Crystal  Space group  Theory  Remark  Result
Ba₂GaSi₅In₂  Amm2  HSE06  doubtful: it includes the strain energy of another functional's geometry  BaGa₃In–BaSi₃In mixing energy (I4mm endmembers as reference) 8.323 meV atom⁻¹
K₄CdAs₂  R3̄m  PBEsol  -  elastic modulus C44 4.93 GPa; Poisson's ratio ν_H in the Hill approximation 0.290; longitudinal wave velocity of the polycrystalline aggregate 3.157 km s⁻¹; transverse elastic wave velocity in the polycrystal 1.718 km s⁻¹; elastic Debye temperature θ_D 170.5 K